DFT results

Calculations on Al at the Σ7 (0001) twist grain boundary in hcp Ru (one solute atom per 1.33 nm²) with r2SCAN (remark: not checked against measurements) yield a free-surface segregation energy, ΔE_seg^FS, relative to substitutional solute in bulk Ru, for the lowest-energy site on either fracture surface (negative = segregation favored) of -1.11 eV.